Simulation summary

With DFT (r2SCAN), we obtain for a stack of amorphous HfO2 between TiN(001) electrodes (interface 2) (remark: one small model of the interface) a number of N-Hf bonds per unit area across the electrode/oxide interface of 5.2 per nm², a d_avg(N-Hf) across the electrode/oxide interface of 2.23 angstrom, a number of Ti-O bonds per unit area across the electrode/oxide interface of 11.2 per nm² and a d_avg(Ti-O) across the electrode/oxide interface of 2.20 angstrom.
Calculations on a TaN(001)/amorphous HfO2/TaN(001) structure with its oxygen content raised by 4.8 atoms per nm² (interface 2) with DFT (r2SCAN) (remark: one small model of the interface) yield a number of N-Hf bonds per unit area across the electrode/oxide interface of 1.6 per nm², a d_avg(N-Hf) across the electrode/oxide interface of 2.30 angstrom, a number of Ta-O bonds per unit area across the electrode/oxide interface of 15.1 per nm² and a d_avg(Ta-O) across the electrode/oxide interface of 2.05 angstrom.
Calculations on a stack of amorphous HfO2 and amorphous SiO2 between TiN(001) electrodes with 1.7 more O per nm² (interface 1 (with the amorphous HfO2)) with DFT (r2SCAN) (remark: one small model of the interface) yield a number of N-Hf bonds per unit area across the electrode/oxide interface of 5.2 per nm², a d_avg(N-Hf) across the electrode/oxide interface of 2.29 angstrom, a number of Ti-O bonds per unit area across the electrode/oxide interface of 10.3 per nm² and a d_avg(Ti-O) across the electrode/oxide interface of 2.11 angstrom.